{"compound": "ReNiB2", "space_group": "Amm2", "method": "optB88-vdW+SOC", "D(E) averaged from about 0.2 eV below to about 0.2 eV above E_F [states/eV per atom]": 0.320}